- tetragonal Co₇Al₆ [I4/mmm, no. 139], double counting: fixed, bands: pbesol, kelvin: 600: PBEsol+DMFT at 600 K with a fixed double counting, paramagnetic Eg (DMFT, paramagnetic) 0.0 eV, DMFT mass renormalization 1.97, linear specific-heat coefficient γ (DMFT, per f.u.) 47.1 mJ/(mol K²), DMFT long-time local moment along one axis in the paramagnetic state, maximum over sites 0.64 μB, largest equal-time local moment along one axis in DMFT 1.49 μB
- Ta8Mn7In5 [P4/mmm], double counting: fixed, bands: pbesol, kelvin: 600: PBEsol+DMFT at 600 K with a fixed double counting, paramagnetic Eg (DMFT, paramagnetic) 0.0 eV, DMFT mass renormalization 1.11, linear specific-heat coefficient γ (DMFT, per f.u.) 22.8 mJ/(mol K²), long-time local moment from DMFT 0.11 μB, largest equal-time local moment along one axis in DMFT 1.76 μB
- tetragonal BaYCuFeO₅ [P4mm, no. 99], double counting: fixed, kelvin: 600: PBEsol+DMFT at 600 K with a fixed double counting, paramagnetic Eg (DMFT, paramagnetic) 0.0 eV, DMFT long-time local moment along one axis in the paramagnetic state, maximum over sites 3.98 μB, largest equal-time local moment along one axis in DMFT 4.05 μB
- Nb6Mn6Zn2GeSi3 [P-6], double counting: fixed, bands: r2scan, kelvin: 600: r2SCAN+DMFT at 600 K with a fixed double counting, paramagnetic Eg (DMFT, paramagnetic) 0.0 eV, largest equal-time local moment along one axis in DMFT 2.30 μB